Re_{Si} in 4H-carborundum (4H polytype, charge +1, spin 1, on the quasi-cubic site of Si, about C3v symmetry, nucleus: C with 4 Si at 1.87 to 1.89 Å, 4.38 Å from the atom with the most spin, mean of 6 alike) was studied in r2SCAN on HSE06 geometries (remark: in a test radical the isotropic part was over 25% off the all-electron value), where its ¹³C isotropic hyperfine parameter a_iso equals 1.54 MHz and its dipolar part of the ¹³C hyperfine interaction, (A∥ − A_iso)/2 equals 0.40 MHz.

Within HSE06, Mg_{C}–Ge_{C} in carbon (Fd-3m, No. 227) (charge +1, spin 1/2, about Cs symmetry, nucleus: C with 4 C at 1.49 to 1.54 Å, 2.42 Å from the atom with the most spin) is found to have a ¹³C isotropic hyperfine parameter a_iso of 6.22 MHz, a dipolar part of the ¹³C hyperfine interaction, (A∥ − A_iso)/2 of 2.55 MHz, a ∫(ρ↑ − ρ↓) dV over the atom's Voronoi cell of 0.016 electrons, an atomic s spin population ρs (PAW sphere) of 0.001 electrons and a local p-channel spin population (PAW-sphere projection) of 0.011 electrons.